First-principles data

| compound | space group | theory | magnetic moment per atom [μB/atom] |
|---|---|---|---|
| BiCuF6 | C2/m | r2SCAN+U+rVV10 | 0.00 |
| WMnZn₂O₆ | P2₁/c | r2SCAN+U | 0.00 |
| CrCaO₃ | P1̄ | r2SCAN+U | 0.00 |
| GdSbO₂Br₂ | P4mm | r2SCAN+rVV10 | 0.00 |
| Sc₄C₂As | Cmcm | r2SCAN meta-GGA | 0.00 |
| LaSc3Co | Pm-3m | r2SCAN meta-GGA | 0.00 |
| Sn₂GaMnS₅ | Cmc2₁ | r2SCAN+rVV10 | 0.00 |
| V2MoRh | Cmcm | r2SCAN meta-GGA | 0.23 |
| Ba₂Mn₂TiSi₂O₁₃P | P1̄ | r2SCAN+U | 0.43 |
| In₃RhTi₁₂ | P4/mmm | r2SCAN meta-GGA | 0.90 |
| FeSO₄·2H₂O | Pccn | r2SCAN+U | 0.00 |
| KFeHBP2O9 | P-1 | r2SCAN+U | 0.00 |